First-principles data

Formula & Space group & Case & Theory & Lowest optical phonon at the zone centre (negative if imaginary) [cm⁻¹] \\
\hline
Ti$_{2}$SiGe & C2/m & -1% biaxial strain in the (001) plane & PBE & 49.61 \\
HfRuN2 & P-6m2 & - & PET-OMat-S (machine-learned potential) & -480.7 \\
2H-ScCuO$_{2}$ & - & -2.4% biaxial strain in the (10-10) plane & r2SCAN & 32.34 \\
C15 LuAl$_{2}$ & - & on the lattice of ScAl2 & PBE & 120.6 \\
WSe2 & - & sheet, +1% biaxial strain in its plane & PET-OMat-S (machine-learned potential) & 166.6 \\
TiRuIrAl intermetallic & P4mm & +1% uniaxial strain along [110] & PBE & 134.4 \\
Cs$_{4}$Pb$_{3}$GeBr$_{12}$ & Im$\bar{3}$m & - & MACE-MPA-0 (machine-learned potential) & -63.18 \\
γ-MgAgSb & - & +1.2% biaxial strain in the (001) plane & MACE-MPA-0 (machine-learned potential) & 107.0 \\